Calculated properties

Calculations on V6WRh (space group Cmmm) with DFT-r2SCAN yield an electronic DOS at the Fermi energy of 0.79 per eV per atom.

Calculations on RuRhAl2 (space group P4/mmm, #123) with DFT-r2SCAN yield an electronic DOS at the Fermi energy of 0.29 per eV per atom.